formula; symmetry; theory; result
Sr2ZnO3; P-3m1; HSE06 hybrid DFT; calculated band gap Eg 3.95 eV
Mg2Zn3S5; I-4m2, no. 119; PET-OMAD-S (machine-learned potential); average volume per atom 20.5 Å^3/atom